First-principles data

At the PBEsol level, a (110)-oriented GdN2Y surface [P4/mmm] (9.8 Å slab) shows a specific surface energy of 1.05 J/m^2.

According to LDA, a (100)-oriented marcasite-type OsSb2 surface (8.9 Å slab) has a specific surface energy of 2.25 J/m^2.

According to PBE, a (0001)-oriented hexagonal Eu2O3 surface (11.9 Å slab) has a specific surface energy of 0.63 J/m^2.

According to PBEsol, a (001)-oriented Nb surface [Im-3m] (4.9 Å slab) has a specific surface energy of 2.47 J/m^2. In the lab, Nb (Im-3m) shows a mean surface energy of 2.1 J/m² (high temperature, near melting point).

According to AM05, a (11-20)-oriented HScTe3Zn2 surface [P-6m2] (9.7 Å slab) (remark: doubtful: it includes the strain energy of another functional's geometry) has a specific surface energy of 0.39 J/m^2.

At the PBEsol level, a (001)-oriented NZr2 surface [P4_2/mnm] (4.9 Å slab) shows a specific surface energy of 2.38 J/m^2.

At the LDA level, a (100)-oriented HfO4W surface [P-1] (5.0 Å slab) (remark: doubtful: it includes the strain energy of another functional's geometry) shows a specific surface energy of 2.29 J/m^2.

At the LDA level, the (110) surface of MnZn [Pm-3m] (8.3 Å film) (remark: doubtful: it includes the strain energy of another functional's geometry) shows a specific surface energy of 2.17 J/m^2.